DFT results

scalar-relativistic ωB97M-V run on two-atom system of uncharged K and As in free space, lowest state identified, atoms colliding head-on, vs. initial relative kinetic energy (remark: not checked against measurements) finished: distance of closest approach at 1 eV = 2.187 Å, distance of closest approach at 3 eV = 1.931 Å, distance of closest approach at 10 eV = 1.603 Å, distance of closest approach at 30 eV = 1.322 Å, distance of closest approach at 100 eV = 1.030 Å, distance of closest approach at 300 eV = 0.761 Å
scalar-relativistic PBE0 run on isolated S⁰–S⁰ atom pair, lowest state identified, atoms colliding head-on, vs. initial relative kinetic energy (remark: not checked against measurements) finished: distance of closest approach at 1000 eV = 0.4285 Å, distance of closest approach at 3000 eV = 0.2636 Å
scalar-relativistic r2SCAN run on an isolated pair of neutral P and V atoms, lowest electronic state found, head-on collision, by centre-of-mass energy (remark: not checked against measurements; r2SCAN's free V atom has a configuration that isn't the lowest in CCSD(T)) finished: distance of closest approach at 1 eV = 1.617 Å, distance of closest approach at 3 eV = 1.544 Å, distance of closest approach at 10 eV = 1.385 Å, distance of closest approach at 30 eV = 1.163 Å, distance of closest approach at 100 eV = 0.915 Å
scalar-relativistic ωB97M-V run on an isolated pair of neutral K and Zr atoms, lowest electronic state found, head-on collision, by centre-of-mass energy (remark: not checked against measurements) finished: distance of closest approach at 1 eV = 2.292 Å, distance of closest approach at 3 eV = 2.010 Å, distance of closest approach at 10 eV = 1.694 Å, distance of closest approach at 30 eV = 1.398 Å, distance of closest approach at 100 eV = 1.074 Å, distance of closest approach at 300 eV = 0.814 Å
scalar-relativistic CCSD(T) run on two-atom system of uncharged K and Lu in free space, lowest state identified, atoms colliding head-on, vs. initial relative kinetic energy (remark: not checked against measurements) finished: distance of closest approach at 1 eV = 2.575 Å, distance of closest approach at 3 eV = 2.174 Å, distance of closest approach at 10 eV = 1.763 Å, distance of closest approach at 30 eV = 1.421 Å, distance of closest approach at 100 eV = 1.086 Å, distance of closest approach at 300 eV = 0.832 Å
scalar-relativistic LDA run on an isolated pair of neutral S and Re atoms, lowest electronic state found, head-on collision, by centre-of-mass energy (remark: not checked against measurements; lacks spin-orbit coupling, which matters here) finished: distance of closest approach at 1 eV = 1.596 Å, distance of closest approach at 3 eV = 1.551 Å, distance of closest approach at 10 eV = 1.443 Å, distance of closest approach at 30 eV = 1.278 Å, distance of closest approach at 100 eV = 1.039 Å
scalar-relativistic Hartree-Fock run on an isolated pair of neutral Te and Pb atoms, lowest electronic state found, head-on collision, by centre-of-mass energy (remark: not checked against measurements; lacks spin-orbit coupling, which matters here) finished: distance of closest approach at 1 eV = 2.151 Å, distance of closest approach at 3 eV = 2.049 Å, distance of closest approach at 10 eV = 1.853 Å, distance of closest approach at 30 eV = 1.607 Å, distance of closest approach at 100 eV = 1.311 Å
scalar-relativistic r2SCAN run on two-atom system of uncharged K and Bi in free space, lowest state identified, atoms colliding head-on, vs. initial relative kinetic energy (remark: not checked against measurements) finished: distance of closest approach at 300 eV = 0.900 Å, distance of closest approach at 1000 eV = 0.644 Å, distance of closest approach at 3000 eV = 0.4507 Å